Computed values

Compound; Symmetry; System; Method; Remark; Result
BaBiF6; P42/mcm; -; HSE06; -; calculated bandgap 1.53 eV
ordered BeSn₀.₅Si₀.₅As₂; I4̄, no. 82; Vac_As; DD-RSH-CAM; -; "(+1/0) level relative to the valence band maximum 0.43 eV; (+1/0) level's depth below the conduction band minimum 0.91 eV; (0/-1) level relative to the valence band maximum 0.99 eV; (0/-1) level's depth below the conduction band minimum 0.34 eV"
IrPbTlO₄; Imma, no. 74; -; r2SCAN; -; "electric field gradient Vzz at Ir -7.16 ×10²¹ V/m²; EFG asymmetry parameter η at the Ir site 0.41"
single-layer Bi₂Te₃/Zn (101̄0); -; -; r²SCAN+rVV10 with HSE06 band edges; this method failed a lab check: a barrier's change between two contacts, against spectra; "ΦBn -0.78 eV; ΦBp 1.218 eV"
MoIr2Zn; P4/mmm; -; r2SCAN; -; "electric field gradient Vzz at Mo 0.74 ×10²¹ V/m²; absolute value of the nuclear quadrupole coupling constant of molybdenum 0.396 MHz; highest NQR transition frequency for Mo 0.119 MHz; electric field gradient Vzz at Ir 15.6 ×10²¹ V/m²; EFG asymmetry parameter η at the Ir site 0.00"
α-yttrium dicarbide; -; 300 K; r2SCAN; -; "median group velocity of heat-carrying phonons along the direction of highest thermal conductivity 5.1 km s⁻¹; median relaxation time of heat-carrying phonons along the highest-κ direction 19 ps"
IrCr₅V₆; Immm, no. 71; -; r²SCAN + spin-orbit coupling; -; "orbital magnetic moment of iridium with spins along the b axis 0.046 μ_B; orbital magnetic moment of iridium with spins along the a axis 0.046 μ_B"
AuSbO₃; C2/m, no. 12; Au_Sb, host decomposition products as atomic reservoirs; r²SCAN with HSE06 band edges; The perfect crystal gains by a distortion that a defect or a carrier set off in another calculation, so it is probably unstable at 0 K, and these numbers are for the undistorted form; formation energy (EF = Eg/2) 1.35 eV